First-principles data

We ran rev-vdW-DF2 on the band of the Si-O stretch of OH bonded to Si (mixed with the motion of the slab's own bonds; the lower in wavenumber of 2 such; 4 modes per cell) at the reacting site before the step O-H* + Si(nPr)(OMe)3 → O-Si(OMe)3* + C3H8 on amorphous SiO2 with 4.1 OH per nm² (1.5 nm² cell) (remark: one small patch, and a learned potential made the glass) and found that its ⟨d⟩ of the stretching bonds is 1.635 Å.